Relaxed structures from a DFT study of the aqueous cleavage of the W-O bond of WO2(OH)-OWO2OH (a cluster model of WO3) by OH⁻; 1 further explicit water, hydrolysis

They can include metastable forms and fragments. Learned potentials proposed many of the starting structures.

The reactants' complex (5 H, 9 O and 2 W atoms, charge -1, singlet), relaxed in B3LYP-D4 in a continuum of water:
16
pbc="F F F"
O 2.378 -0.597 1.181
W 1.945 -0.287 -0.493
O 3.344 0.292 -1.368
O 1.302 -1.846 -1.315
O 0.656 0.981 -0.417
W -1.062 1.417 0.843
O -1.927 -0.036 0.407
O -2.142 2.287 1.893
O 0.202 1.01 2.228
O -1.222 2.734 -0.571
O -1.108 -2.495 -0.549
H 0.38 -2.169 -1.037
H 0.998 0.473 2.025
H -0.612 2.592 -1.313
H -1.684 -2.729 -1.293
H -1.449 -1.629 -0.221

The reactants' complex (5 H, 9 O and 2 W atoms, charge -1, singlet), relaxed in B3LYP-D4 in a continuum of water:
16
pbc="F F F"
O -0.169 3.878 1.125
W 0.188 2.387 0.255
O 1.928 2.223 -0.028
O -0.644 2.354 -1.31
O -0.359 0.844 1.189
W -0.454 -1.097 0.971
O 0.257 -1.588 2.474
O -2.161 -1.283 1.234
O -0.951 -0.46 -1.271
O -0.063 -2.72 -0.007
O 1.685 -0.661 0.087
H -0.937 0.508 -1.46
H -0.343 -2.778 -0.934
H 1.868 -1.104 -0.757
H 1.983 0.27 -0.02
H -1.828 -0.772 -1.55
